dissociation of adsorbed MoOCl into MoO* and Cl* on Si-terminated t-MoSi2(112) (tetragonal)
functional: harmonic transition-state theory on rev-vdW-DF2
remark: this method missed its lab check on barriers
log10(kf/s⁻¹) at 200 °C: 4.8
log10(kf/s⁻¹) at 300 °C: 6.1
log10(kf/s⁻¹) at 400 °C: 7.1
log10 of the reverse rate constant in s⁻¹ at 300 °C, per site at unit coverages: 7.4

step SiF* + H* → HF* + Si* on the (211) facet of Rh
functional: harmonic transition-state theory on optB88-vdW//rev-vdW-DF2
remark: the same calculation in rev-vdW-DF2 missed its lab check on barriers
log10(kf/s⁻¹) at 200 °C, per site at unit coverages: -7.5
log10(kf/s⁻¹) at 300 °C, per site at unit coverages: -3.9
log10(kf/s⁻¹) at 400 °C, per site at unit coverages: -1.4
log10 of the reverse rate constant in s⁻¹ at 300 °C, per site at unit coverages: 9.8

HCN(ads) → CH(ads) + N(ads) on Ir(111) with a preadsorbed CH density of 5.8 nm⁻², simulation cell of 1.03 nm² in the surface plane
functional: harmonic transition-state theory on RPBE//rev-vdW-DF2
log10(kf/s⁻¹) at 200 °C: -1.4
log10(kf/s⁻¹) at 300 °C: 1.0
log10(kf/s⁻¹) at 400 °C: 2.8
log10 of the reverse rate constant in s⁻¹ at 300 °C, per site at unit coverages: -2.2
log10 of the reactive uptake coefficient at 300 °C, excluding site blocking by the layer: -14.1

BHBr* → BBr* + H* on Mo(110)
functional: harmonic transition-state theory on r²SCAN+rVV10//rev-vdW-DF2
remark: the same calculation in rev-vdW-DF2 missed its lab check on barriers
log10(kf/s⁻¹) at 200 °C: 10.2
log10(kf/s⁻¹) at 300 °C: 10.7
log10(kf/s⁻¹) at 400 °C: 11.0
log10 of the reverse rate constant in s⁻¹ at 300 °C, per site at unit coverages: 9.4

AlH3I* → AlH2I* + H* on the Al-terminated Al3Ta(110) surface
functional: harmonic transition-state theory on RPBE//rev-vdW-DF2
log10(kf/s⁻¹) at 200 °C: 11.2
log10(kf/s⁻¹) at 300 °C: 11.6
log10(kf/s⁻¹) at 400 °C: 11.8
log10 of the reverse rate constant in s⁻¹ at 300 °C, per site at unit coverages: 12.4

CH3C(C)C(CC)CHCHCC(a) → CCCHCHCCC(a) + CH3CC(a) on the ruthenium (0001) surface
functional: harmonic transition-state theory on r²SCAN+rVV10//rev-vdW-DF2
remark: the same calculation in rev-vdW-DF2 missed its lab check on barriers
log10(kf/s⁻¹) at 200 °C: 1.6
log10(kf/s⁻¹) at 300 °C: 3.7
log10(kf/s⁻¹) at 400 °C: 5.2
log10 of the reverse rate constant in s⁻¹ at 300 °C, per site at unit coverages: 1.1

CH3C(C)C* → CH2C(C)C* + H* on Ni(111)
functional: harmonic transition-state theory on r²SCAN+rVV10//rev-vdW-DF2
remark: the same calculation in rev-vdW-DF2 missed its lab check on barriers
log10(kf/s⁻¹) at 200 °C: -0.8
log10(kf/s⁻¹) at 300 °C: 1.5
log10(kf/s⁻¹) at 400 °C: 3.2
log10 of the reverse rate constant in s⁻¹ at 300 °C, per site at unit coverages: 7.4

the reaction Al(CH3CH(CH2)CH3)3* → Al(CH3CH(CH2)CH3)2* + CH3CH(CH2)CH3* on Al/Ni-terminated NiAl(110) precovered with 1.8 (Cp) per nm², 1.64 nm² cell
functional: harmonic transition-state theory on RPBE//rev-vdW-DF2
remark: an adsorbed state may be short-lived; the saddle has no imaginary mode on a rigid slab; getting through the layer probably has a higher barrier; may be too fast, as any rise to the separated fragments isn't counted; the reactant is unbound in this method, so this means little
log10(kf/s⁻¹) at 200 °C: 5.4
log10(kf/s⁻¹) at 300 °C: 6.4
log10(kf/s⁻¹) at 400 °C: 7.1

the reaction TiF4* + AlCl3* → AlCl3F* + TiF3* on Al-terminated γ-TiAl(110)
functional: harmonic transition-state theory on RPBE//rev-vdW-DF2
log10(kf/s⁻¹) at 200 °C, per site at unit coverages: 2.5
log10(kf/s⁻¹) at 300 °C, per site at unit coverages: 4.3
log10(kf/s⁻¹) at 400 °C, per site at unit coverages: 5.5

hydrogen transfer from CH2NC* to the Sc/Si-terminated ScSi(010) surface (c < a < b axis convention) to give CHNC* and H*
functional: harmonic transition-state theory on r²SCAN+rVV10//rev-vdW-DF2
remark: the same calculation in rev-vdW-DF2 missed its lab check on barriers
log10(kf/s⁻¹) at 200 °C: 2.3
log10(kf/s⁻¹) at 300 °C: 4.2
log10(kf/s⁻¹) at 400 °C: 5.5

the reaction CH3C(CH)N* → CH3CN* + CH* on W(110)
functional: harmonic transition-state theory on rev-vdW-DF2
remark: this method missed its lab check on barriers
log10(kf/s⁻¹) at 200 °C: 7.1
log10(kf/s⁻¹) at 300 °C: 8.2
log10(kf/s⁻¹) at 400 °C: 8.9
log10 of the reverse rate constant in s⁻¹ at 300 °C, per site at unit coverages: -1.2

Cl loss from SiHCl2* to give SiHCl* and Cl* on the Si-terminated (210) facet of TiSi (axis convention b < c < a)
functional: harmonic transition-state theory on optB88-vdW//rev-vdW-DF2
remark: the same calculation in rev-vdW-DF2 missed its lab check on barriers
log10(kf/s⁻¹) at 200 °C: 11.6
log10(kf/s⁻¹) at 300 °C: 11.8
log10(kf/s⁻¹) at 400 °C: 12.0
log10 of the reverse rate constant in s⁻¹ at 300 °C, per site at unit coverages: 10.7

surface dissociation step CH3CHCH3* + * → CH3CCH3* + H* on Co/Si-terminated CoSi(100)
functional: harmonic transition-state theory on r²SCAN+rVV10//rev-vdW-DF2
remark: the same calculation in rev-vdW-DF2 missed its lab check on barriers; the slab's lower magnetic state isn't used
log10(kf/s⁻¹) at 200 °C: 8.0
log10(kf/s⁻¹) at 300 °C: 8.9
log10(kf/s⁻¹) at 400 °C: 9.5
log10 of the reverse rate constant in s⁻¹ at 300 °C, per site at unit coverages: 10.4

the reaction Mo(N(CH3)2)4* + H* → Mo(N(CH3)2)3* + HN(CH3)2* on Si-terminated Mo3Si(110)
functional: harmonic transition-state theory on rev-vdW-DF2
remark: this method missed its lab check on barriers; an adsorbed state has a lower form, perhaps behind a barrier; the program warned about an electronic state; only an estimate, as no saddle converged
log10(kf/s⁻¹) at 200 °C, per site at unit coverages: 2.8
log10(kf/s⁻¹) at 300 °C, per site at unit coverages: 4.8
log10(kf/s⁻¹) at 400 °C, per site at unit coverages: 6.1

SiH3Br* → SiH2Br* + H* on the Si-terminated TaSi2(10-12) surface
functional: harmonic transition-state theory on optB88-vdW//rev-vdW-DF2
remark: the same calculation in rev-vdW-DF2 missed its lab check on barriers; it probably has a faster way to split
log10(kf/s⁻¹) at 200 °C: 5.8
log10(kf/s⁻¹) at 300 °C: 6.8
log10(kf/s⁻¹) at 400 °C: 7.5
log10 of the reverse rate constant in s⁻¹ at 300 °C, per site at unit coverages: 1.2
log10 of the reaction probability per incident gas molecule at 300 °C: -5.1

reaction Ti(C6H6)2* → Ti(cyclo[CCHCHCHCHCH])(C6H6)* + H* on Si-terminated C49-TiSi2(021) (axes a < c < b)
functional: harmonic transition-state theory on r²SCAN+rVV10//rev-vdW-DF2
remark: the same calculation in rev-vdW-DF2 missed its lab check on barriers
log10(kf/s⁻¹) at 200 °C: 8.1
log10(kf/s⁻¹) at 300 °C: 8.7
log10(kf/s⁻¹) at 400 °C: 9.2
log10 of the reverse rate constant in s⁻¹ at 300 °C, per site at unit coverages: -5.0
log10 of the reaction probability per incident gas molecule at 300 °C: -0.5